Simulation summary

rev-vdW-DF2 run on Sn3GeO4 (space group C2/m), -1.5% uniaxial strain along [001] finished: strain energy Es = 0.602 meV per atom, axial stress under uniaxial loading (tensile positive) = -0.519 GPa
SevenNet-l3i5 (machine-learned potential) run on Mn-Co-Pd-Ni compound MnCoPdNi (space group Pmm2), (010)-plane biaxial strain: +2% (remark: doubtful: it relaxed to a cell whose proportions differ from the given one's by over 8%) finished: strain energy Es = 2.154 meV per atom, half-trace of the in-plane stress tensor (compression negative) = 1.174 GPa
MACE-MPA-0 (machine-learned potential) run on strontium calcium cobalt oxide SrCaCo2O5 (space group Pmmm), (001) in-plane biaxial strain of -2.4%, no out-of-plane cell relaxation finished: strain energy Es = 12.30 meV per atom, half-trace of the in-plane stress tensor (compression negative) = -6.968 GPa
PBE run on tin lead sulfide SnPb2S3 (space group Immm), (001)-plane biaxial strain: +3% finished: strain energy Es = 14.39 meV per atom, half-trace of the in-plane stress tensor (compression negative) = 2.760 GPa